{"formula": "orthorhombic W₅Ta₂Mo₂", "sg": "#71", "xc": "WC", "remark": "doubtful: it includes the strain energy of another functional's geometry", "mixing enthalpy with respect to I4/mmm W₅Mo₄ and I4/mmm W₅Ta₄ [meV atom⁻¹]": -70.45}